Computed values

DFT-r2SCAN predicts that As1 Cs2 Ge3 Na1 [P2₁3, no. 198] has an E_f of -0.3 eV per atom.
DFT-r2SCAN gives Ni7 Pr1 [C2/m, no. 12] an E_f of -0.1 eV per atom.
r²SCAN+rVV10 predicts that Ir2 Li1 Te4 [R3̄m, no. 166] has an E_f of -0.4 eV per atom.
HSE06+D3 gives RbH₃C₄O₄Cl₄ [P1̄, no. 2] an E_f of -0.8 eV per atom.
DFT-r2SCAN predicts that Cs2CaF4 [I4/mmm] has an E_f of -3.5 eV per atom.
DFT-r2SCAN gives Hf5 N9 Y3 [Cm, no. 8] an E_f of -1.9 eV per atom.
DFT-r2SCAN gives CsNO₂ (cesium nitrite) [P3₁21, no. 152] an E_f of -1.0 eV per atom. Measurements on CsNO2 (Pm-3m) find a formation enthalpy of -85 kcal/mol, or -0.921 eV/atom (298 K).
DFT-r2SCAN predicts that LiNi15Si6Te6 [P-31m] has an E_f of -0.4 eV per atom.
DFT-PBEsol predicts that Al1 Bi1 Ir1 Na1 Ru2 Ti3 [I4̄m2, no. 119] has an E_f of -0.6 eV per atom.
DFT-r2SCAN gives Al1 Sc9 [P6̄m2, no. 187] an E_f of 0.0 eV per atom.
DFT-r2SCAN gives C1 Hf2 N4 [P3̄m1, no. 164] an E_f of -1.3 eV per atom.
DFT-r2SCAN gives Pt3 W1 [P3̄m1, no. 164] an E_f of -0.2 eV per atom.
DFT-HSE06 gives F1 H5 Na6 S4 Si2 [C2, no. 5] an E_f of -0.9 eV per atom.
DFT-HSE06 predicts that Cs1 Ir1 O8 S2 [C2/m, no. 12] has an E_f of -1.4 eV per atom.
DFT-r2SCAN predicts that CdCN₂ (cadmium cyanamide) [R3̄m, no. 166] has an E_f of 0.0 eV per atom.
r²SCAN+rVV10 gives Cs1 Ga4 Ge2 Ir1 [P4/mmm, no. 123] an E_f of -0.2 eV per atom.
r²SCAN+rVV10 gives Ba2ZnSe3 [Pnma] an E_f of -1.9 eV per atom.
DFT-r2SCAN predicts that Ca2 H2 O2 Pt1 S2 [C2/m, no. 12] has an E_f of -1.7 eV per atom.
r²SCAN+rVV10 gives Be3 N4 W1 [I4̄2m, no. 121] an E_f of -1.0 eV per atom.
r²SCAN+rVV10 gives SnS (tin monosulfide) [I4̄, no. 82] an E_f of -0.4 eV per atom. In the lab, SnS (Pnma) shows a formation enthalpy of -100 kJ/mol (298 K).
r²SCANh gives Ga16 La8 O35 Se1 [C2/m, no. 12] an E_f of -2.6 eV per atom.
r²SCAN+rVV10 gives Co1 H2 O4 Tl1 [Cm, no. 8] an E_f of -1.0 eV per atom.
r²SCAN+rVV10 predicts that Mn1 Se16 Ta1 W6 [Amm2, no. 38] has an E_f of -0.6 eV per atom.
DFT-r2SCAN predicts that Cu1 Mg1 O6 Si2 [P2₁/c, no. 14] has an E_f of -2.6 eV per atom.